compound & space group & theory & remark & mixing enthalpy with respect to Pmm2 Al4N2AsSb and Pmm2 Ga4N2AsSb [meV/atom] \\
\hline
AlGa3N2AsSb & Pmm2, orthorhombic & PET-MAD-S 1.6 (machine-learned potential) & doubtful: the cell and its end members may not have kept one structure & 16.62 \\